Relaxed structures from a DFT study of Sn on In's site at the P core of the 30° Shockley partial in InP (F-43m)

They can include metastable forms and reference structures, such as a clean host or a free molecule. Learned potentials proposed many of the starting structures, and made any amorphous part.

The defect in the dipole's cell (In287P288Sn, charge -1), relaxed in r2SCAN:
576
Lattice="22.3452 -20.4671 0.9988 21.172 20.4671 -0.9253 0 0 16.707" pbc="T T T"
P 13.007 9.776 -0.419
In 27.552 7.22 -0.251
In 15.434 10.623 -0.283
In 29.911 10.651 -0.326
P 15.467 13.187 -0.25
P 17.89 6.374 -0.243
P 25.146 6.373 -0.196
In 20.307 7.218 -0.2
P 20.285 9.776 -0.208
P 27.517 9.775 -0.245
In 22.698 10.626 -0.197
In 17.891 14.039 -0.167
In 25.108 14.039 -0.178
P 22.701 13.183 -0.15
P 17.965 16.597 -0.068
P 25.135 16.592 -0.081
In 20.389 17.468 -0.039
In 28 -2.982 0.224
In 13.495 -2.971 0.251
P 32.979 -3.744 0.363
In 11.172 -6.532 0.51
In 32.953 -6.325 0.476
P 8.737 -7.279 0.647
P 11.195 -4.025 0.555
In 6.353 -2.985 0.786
In 35.418 -2.929 0.852
P 6.365 -0.431 0.988
In 4.042 0.467 1.044
P 42.957 -0.441 1.12
In 40.565 0.424 1.18
P 35.622 -0.397 1.288
P 4.402 3.005 1.261
In 6.864 3.818 1.315
P 6.925 6.38 1.42
In 35.928 3.888 1.526
P 35.971 6.439 1.567
In 9.37 7.181 1.589
P 11.87 2.901 1.694
P 33.523 3.128 1.693
P 14.238 6.367 1.743
In 31.149 7.289 1.711
P 31.133 9.833 1.745
In 11.797 10.662 1.651
In 14.28 3.804 1.813
P 28.765 6.385 1.832
In 16.662 7.215 1.835
P 16.652 9.776 1.816
P 19.174 2.968 1.93
In 28.829 3.825 1.888
P 21.521 6.368 1.895
In 23.932 7.215 1.892
P 23.9 9.77 1.889
In 19.072 10.625 1.879
In 26.308 10.617 1.851
P 19.091 13.185 1.925
P 26.295 13.169 1.898
In 21.506 14.041 1.947
P 9.861 -0.677 1.978
P 31.269 -0.455 1.974
In 12.184 0.367 2.044
P 26.43 2.967 1.95
In 21.587 3.811 1.954
P 21.561 16.599 2.048
In 23.973 17.469 2.028
P 16.875 -0.429 2.082
P 24.18 -0.445 2.09
In 19.288 0.415 2.077
In 26.579 0.413 2.06
P 21.93 -3.84 2.241
P 19.528 -17.483 2.307
In 21.936 -16.62 2.26
P 22.008 -14.061 2.34
In 24.426 -13.212 2.343
P 19.586 -7.238 2.345
In 21.997 -6.393 2.327
P 29.237 -3.843 2.345
In 17.078 -2.975 2.266
In 24.343 -2.996 2.253
In 33.511 0.661 2.335
In 17.201 -13.19 2.403
P 24.448 -10.653 2.367
P 17.203 -10.636 2.427
In 19.612 -9.792 2.373
In 26.871 -9.812 2.41
P 26.861 -7.252 2.373
In 14.741 -6.381 2.433
In 29.283 -6.401 2.449
P 14.681 -3.825 2.36
In 31.655 -2.953 2.387
P 31.732 -10.702 2.546
In 12.378 -9.814 2.578
P 12.356 -7.269 2.625
P 34.165 -7.226 2.592
In 9.95 -3.148 2.601
In 7.523 -6.451 2.747
In 36.599 -6.404 2.826
P 7.535 -3.911 2.827
P 36.659 -3.844 2.922
In 39.106 -3.011 3.027
In 7.754 0.414 2.985
P 2.945 -0.439 3.148
In 0.566 0.435 3.189
P 39.37 -0.461 3.251
In 36.98 0.373 3.359
P 8.104 2.936 3.412
P 37.097 2.959 3.579
In 10.576 3.705 3.724
P 10.581 6.296 3.711
In 34.777 7.271 3.674
In 32.382 3.987 3.81
P 32.347 6.515 3.803
In 12.997 7.2 3.814
P 13.006 9.778 3.76
In 29.927 10.652 3.848
P 15.521 2.96 3.939
P 17.886 6.368 3.937
In 27.557 7.232 3.922
P 27.525 9.787 3.93
In 15.43 10.629 3.894
P 15.456 13.194 3.927
P 22.814 2.966 4.048
P 30.039 2.966 3.963
In 17.944 3.81 4.005
In 25.217 3.817 4.03
P 25.152 6.374 3.977
In 20.305 7.215 3.979
P 20.285 9.774 3.969
In 22.699 10.627 3.98
P 22.71 13.186 4.027
In 17.881 14.038 4.015
In 25.12 14.045 4
P 20.561 -0.439 4.15
In 30.128 0.386 4.101
P 17.942 16.596 4.124
P 25.174 16.605 4.093
In 20.363 17.463 4.145
P 27.74 -0.455 4.183
In 15.655 0.409 4.178
In 22.959 0.413 4.157
P 23.125 -17.473 4.349
P 18.311 -3.839 4.344
In 20.712 -2.989 4.318
P 13.226 -0.445 4.287
In 18.316 -16.628 4.404
In 25.548 -16.611 4.354
P 25.63 -14.053 4.439
In 20.799 -13.21 4.433
P 23.212 -7.246 4.422
In 18.375 -6.392 4.433
In 25.631 -6.406 4.45
P 25.568 -3.851 4.36
In 27.987 -2.998 4.407
P 18.39 -14.065 4.479
In 28.059 -13.215 4.499
P 20.815 -10.65 4.459
P 28.094 -10.651 4.511
In 16.001 -9.791 4.524
In 23.23 -9.803 4.452
P 15.971 -7.24 4.502
P 32.992 -3.733 4.537
In 13.48 -2.988 4.458
P 13.603 -10.654 4.634
In 30.525 -9.807 4.614
P 30.537 -7.231 4.556
In 11.127 -6.389 4.709
In 32.956 -6.318 4.65
P 8.735 -7.266 4.823
P 11.085 -3.817 4.769
In 6.419 -3.016 4.953
In 35.458 -2.972 5.022
P 6.649 -0.455 5.124
In 33.596 0.654 5.133
In 4.237 0.431 5.198
P 42.872 -0.444 5.322
In 40.485 0.428 5.389
P 4.43 2.988 5.432
P 35.84 -0.473 5.491
In 6.873 3.823 5.488
P 6.929 6.385 5.592
In 35.953 3.897 5.685
P 35.979 6.446 5.752
In 9.367 7.198 5.77
In 11.797 10.669 5.827
P 11.835 2.881 5.899
P 33.566 3.105 5.868
P 14.229 6.352 5.926
In 31.142 7.297 5.911
P 31.132 9.838 5.929
In 14.271 3.783 6.003
In 28.818 3.83 6.029
P 28.76 6.389 6.004
In 16.656 7.209 6.013
P 16.65 9.772 5.99
In 26.314 10.62 6.027
P 19.195 2.973 6.102
P 26.422 2.968 6.122
In 21.605 3.818 6.129
P 21.53 6.374 6.071
In 23.941 7.219 6.065
P 23.905 9.775 6.064
In 19.071 10.622 6.055
P 19.094 13.181 6.097
P 26.302 13.173 6.078
In 21.509 14.041 6.121
P 16.982 -0.442 6.219
P 31.471 -0.384 6.178
In 19.371 0.421 6.227
P 21.569 16.599 6.214
In 23.98 17.474 6.192
P 24.155 -0.449 6.265
In 26.543 0.413 6.253
In 21.919 -16.615 6.441
P 21.927 -3.841 6.419
In 17.108 -2.992 6.429
In 24.339 -2.998 6.431
P 19.509 -17.48 6.485
P 22.001 -14.056 6.519
In 24.417 -13.2 6.524
P 24.448 -10.642 6.545
P 19.584 -7.238 6.525
In 21.995 -6.395 6.505
P 14.72 -3.865 6.514
P 29.262 -3.819 6.518
In 12.1 0.384 6.485
In 17.208 -13.186 6.579
P 17.204 -10.632 6.61
In 19.613 -9.793 6.552
In 26.873 -9.8 6.59
P 26.869 -7.239 6.551
In 14.766 -6.415 6.601
In 29.294 -6.383 6.624
In 31.684 -2.909 6.563
P 31.731 -10.691 6.724
In 12.382 -9.833 6.724
P 12.373 -7.291 6.735
P 34.163 -7.222 6.769
In 7.533 -6.454 6.933
In 36.596 -6.405 7.015
P 7.53 -3.91 7.04
In 9.931 -3.109 6.969
P 36.646 -3.847 7.13
In 39.084 -2.995 7.217
P 2.98 -0.431 7.253
In 0.593 0.437 7.314
In 7.672 0.442 7.305
P 39.305 -0.443 7.478
In 36.915 0.453 7.614
P 8.091 2.966 7.597
P 9.938 -0.627 7.755
P 37.098 3.009 7.77
In 10.572 3.734 7.932
P 10.578 6.317 7.89
In 34.764 7.282 7.855
P 13.008 9.787 7.936
In 32.367 3.905 7.959
P 32.355 6.459 7.972
In 12.999 7.211 7.994
In 29.916 10.648 8.03
P 15.565 2.974 8.111
P 30.001 3.001 8.129
P 17.901 6.387 8.112
In 27.556 7.222 8.102
P 20.29 9.783 8.146
P 27.52 9.778 8.109
In 15.436 10.628 8.072
P 15.468 13.191 8.103
In 30.178 0.452 8.207
P 22.823 2.969 8.227
In 17.977 3.833 8.176
In 25.227 3.821 8.21
P 25.15 6.376 8.156
In 20.319 7.227 8.154
In 22.704 10.63 8.157
P 22.706 13.186 8.204
In 17.892 14.041 8.188
In 25.114 14.038 8.178
P 20.575 -0.436 8.337
P 27.785 -0.436 8.33
In 15.874 0.437 8.322
In 22.968 0.415 8.345
P 17.963 16.598 8.287
P 25.138 16.593 8.27
In 20.386 17.468 8.319
P 13.54 -0.492 8.395
P 23.131 -17.473 8.516
In 25.555 -16.613 8.518
P 18.309 -3.84 8.529
P 25.578 -3.839 8.535
In 20.712 -2.987 8.498
In 18.328 -16.616 8.592
P 25.631 -14.055 8.607
In 20.801 -13.204 8.615
P 20.82 -10.645 8.638
In 23.234 -9.797 8.632
P 23.217 -7.239 8.6
In 18.371 -6.393 8.614
In 25.636 -6.396 8.626
In 13.561 -3.041 8.628
In 27.998 -2.981 8.576
P 18.393 -14.055 8.66
In 28.061 -13.22 8.675
P 28.093 -10.654 8.688
In 15.99 -9.795 8.707
P 15.964 -7.241 8.696
P 30.532 -7.23 8.735
P 32.977 -3.742 8.717
P 13.58 -10.63 8.823
In 30.522 -9.805 8.793
In 32.952 -6.323 8.83
In 11.187 -6.558 8.868
P 11.237 -4.044 8.901
P 8.746 -7.279 9.002
In 6.359 -3.005 9.138
In 35.417 -2.928 9.206
P 6.408 -0.444 9.314
In 4.071 0.467 9.394
P 42.951 -0.441 9.487
In 40.56 0.426 9.54
P 35.618 -0.396 9.642
P 4.411 3.006 9.614
In 6.87 3.828 9.68
P 6.926 6.388 9.777
In 35.927 3.888 9.882
P 35.972 6.439 9.926
P 10.014 -0.62 10.004
P 11.909 2.921 10.047
P 33.522 3.128 10.049
In 9.367 7.202 9.956
In 11.799 10.67 10.007
P 14.253 6.385 10.098
In 31.151 7.295 10.067
P 31.136 9.841 10.103
In 14.318 3.825 10.172
In 28.831 3.829 10.242
P 21.537 6.384 10.249
P 28.768 6.39 10.187
In 16.676 7.23 10.191
In 23.947 7.23 10.245
P 16.66 9.789 10.17
P 23.914 9.786 10.242
In 19.08 10.635 10.233
In 26.323 10.636 10.205
P 31.264 -0.454 10.329
P 19.205 2.982 10.282
P 26.433 2.971 10.305
In 21.612 3.829 10.306
P 19.097 13.193 10.278
P 26.319 13.191 10.251
In 21.513 14.047 10.302
P 17.035 -0.435 10.431
P 24.183 -0.44 10.445
In 12.32 0.404 10.422
In 19.409 0.432 10.428
In 26.581 0.416 10.414
P 21.571 16.604 10.401
In 23.984 17.472 10.384
In 21.933 -16.617 10.618
P 21.934 -3.835 10.597
In 17.117 -2.985 10.621
In 24.346 -2.991 10.607
P 19.526 -17.481 10.662
P 22.006 -14.059 10.696
In 24.422 -13.209 10.702
P 24.447 -10.65 10.723
In 19.613 -9.792 10.728
P 19.588 -7.237 10.702
P 26.858 -7.247 10.729
In 21.998 -6.39 10.682
P 14.725 -3.849 10.741
P 29.234 -3.84 10.699
In 31.653 -2.952 10.741
In 33.507 0.661 10.69
In 17.202 -13.19 10.759
P 17.205 -10.636 10.786
In 26.869 -9.807 10.768
In 14.76 -6.4 10.796
In 29.281 -6.398 10.804
P 31.731 -10.687 10.903
In 12.379 -9.801 10.941
P 34.166 -7.22 10.946
In 9.991 -3.072 10.893
P 12.362 -7.252 10.997
In 7.549 -6.42 11.101
In 36.6 -6.401 11.18
P 7.581 -3.871 11.172
In 7.866 0.426 11.233
P 36.659 -3.841 11.276
In 39.106 -3.01 11.382
P 2.978 -0.436 11.499
In 0.59 0.436 11.541
P 39.365 -0.46 11.608
In 36.976 0.373 11.714
P 8.155 2.938 11.747
P 37.097 2.958 11.934
In 34.776 7.278 12.03
In 10.626 3.723 12.096
P 10.593 6.31 12.06
P 13.011 9.786 12.114
In 32.382 3.99 12.165
P 32.348 6.519 12.158
In 13.009 7.21 12.172
In 15.435 10.636 12.249
In 29.937 10.683 12.203
P 15.567 2.988 12.286
P 30.038 2.969 12.318
P 17.905 6.392 12.29
P 25.16 6.385 12.332
In 20.321 7.233 12.333
In 27.564 7.247 12.276
P 20.297 9.79 12.323
P 27.536 9.804 12.285
In 22.711 10.641 12.334
P 15.459 13.2 12.281
P 22.823 2.974 12.405
In 17.978 3.837 12.354
In 25.224 3.827 12.385
P 22.725 13.199 12.38
In 17.884 14.041 12.369
In 25.136 14.06 12.354
P 25.2 16.62 12.442
P 27.735 -0.452 12.541
P 20.59 -0.431 12.537
In 15.813 0.443 12.48
In 22.982 0.421 12.526
In 30.124 0.388 12.456
P 17.947 16.599 12.476
In 20.369 17.464 12.498
P 13.437 -0.385 12.566
P 23.131 -17.472 12.701
In 25.555 -16.615 12.71
P 18.324 -3.837 12.712
P 25.567 -3.846 12.717
In 20.723 -2.983 12.679
In 18.316 -16.627 12.76
P 18.39 -14.064 12.835
P 25.632 -14.056 12.792
In 20.798 -13.208 12.79
P 20.815 -10.648 12.816
In 23.229 -9.799 12.808
P 23.211 -7.242 12.779
In 18.38 -6.39 12.793
In 25.63 -6.402 12.806
In 27.986 -2.995 12.762
In 13.498 -2.931 12.796
In 28.061 -13.215 12.859
P 28.095 -10.65 12.866
In 16.004 -9.79 12.885
P 15.978 -7.24 12.873
P 30.536 -7.227 12.911
P 32.991 -3.732 12.891
P 13.604 -10.646 12.994
In 30.524 -9.802 12.974
In 32.956 -6.316 13.006
In 11.13 -6.294 13.06
P 11.072 -3.701 13.119
P 8.753 -7.231 13.18
In 6.448 -2.986 13.303
In 35.457 -2.972 13.377
P 6.758 -0.432 13.43
In 4.314 0.424 13.532
In 33.593 0.654 13.488
P 42.881 -0.443 13.667
In 40.493 0.428 13.739
P 35.836 -0.473 13.846
P 4.449 2.983 13.779
In 6.896 3.8 13.837
P 6.941 6.369 13.938
In 35.953 3.898 14.039
P 35.98 6.446 14.104
In 9.376 7.191 14.127
P 11.873 2.835 14.225
P 33.566 3.105 14.221
In 11.798 10.668 14.182
P 14.237 6.344 14.274
In 31.143 7.306 14.264
P 16.653 9.776 14.344
P 31.133 9.849 14.281
In 14.279 3.765 14.353
In 28.818 3.834 14.384
P 21.534 6.379 14.426
P 28.762 6.394 14.358
In 16.656 7.212 14.365
In 23.944 7.225 14.42
P 23.911 9.781 14.419
In 19.074 10.626 14.408
In 26.319 10.632 14.382
P 26.312 13.186 14.433
P 31.47 -0.384 14.532
Sn 11.67 0.191 14.464
P 19.197 2.978 14.461
P 26.422 2.971 14.479
In 21.606 3.823 14.486
P 19.098 13.185 14.45
In 21.514 14.045 14.473
In 23.992 17.479 14.541
P 16.982 -0.431 14.598
P 24.153 -0.445 14.64
In 19.368 0.427 14.606
In 26.542 0.416 14.616
P 21.579 16.603 14.565
P 19.512 -17.48 14.838
In 21.923 -16.616 14.794
P 21.928 -3.838 14.783
In 17.095 -2.981 14.782
In 24.34 -2.995 14.791
P 22.003 -14.058 14.872
In 17.209 -13.185 14.936
In 24.419 -13.201 14.876
P 24.449 -10.642 14.898
In 19.613 -9.789 14.909
In 26.874 -9.801 14.945
P 19.584 -7.234 14.887
P 26.87 -7.239 14.905
In 21.995 -6.392 14.863
P 14.701 -3.836 14.872
P 29.262 -3.819 14.873
In 31.684 -2.909 14.918
P 17.206 -10.631 14.969
In 14.757 -6.386 14.956
In 29.294 -6.382 14.98
P 31.734 -10.696 15.078
In 12.376 -9.802 15.072
P 12.36 -7.255 15.078
P 34.164 -7.223 15.123
In 7.541 -6.42 15.288
In 36.597 -6.405 15.369
P 7.542 -3.877 15.396
In 9.915 -2.95 15.365
P 36.648 -3.847 15.483
In 39.086 -2.996 15.569
P 3.007 -0.426 15.579
In 0.613 0.434 15.653
In 7.71 0.391 15.701
P 39.308 -0.443 15.827
P 8.086 2.941 15.947
In 36.918 0.453 15.966
P 37.099 3.008 16.122
In 10.575 3.678 16.246
P 10.583 6.28 16.234
In 34.763 7.287 16.203
In 32.367 3.907 16.311
P 32.355 6.46 16.323
In 12.995 7.196 16.337
P 9.916 -0.577 16.45
P 15.54 2.956 16.468
P 30.002 3.001 16.482
In 17.95 3.816 16.529
P 13.299 -0.438 16.582
In 15.691 0.397 16.632
In 30.181 0.453 16.561
P 22.815 2.966 16.586
In 25.22 3.817 16.566
P 20.541 -0.435 16.724
P 27.788 -0.437 16.687
In 22.942 0.413 16.716
P 23.138 -17.475 16.866
In 18.33 -16.618 16.944
In 25.564 -16.617 16.865
P 18.292 -3.829 16.889
P 25.581 -3.84 16.891
In 20.698 -2.986 16.856
P 18.395 -14.057 17.013
P 25.636 -14.058 16.956
In 20.802 -13.205 16.968
In 28.069 -13.23 17.02
P 28.096 -10.662 17.038
P 20.822 -10.646 16.992
In 23.235 -9.798 16.985
P 15.955 -7.229 17.048
P 23.219 -7.241 16.954
In 18.362 -6.383 16.971
In 25.637 -6.397 16.98
In 15.986 -9.784 17.06
In 30.524 -9.81 17.147
P 30.533 -7.234 17.088
P 13.577 -10.624 17.164
